Within r2SCAN meta-GGA, Y2HfNbN4 in P2/m, No. 10 is found to have a ratio of absorption cross-section to particle volume for a small sphere suspended in water at wavelengths of 400 to 700 nm of 42 μm²/μm³ and a ratio of absorption cross-section to particle volume for a small sphere suspended in water at wavelengths of 700 to 1350 nm of 5.1 μm²/μm³.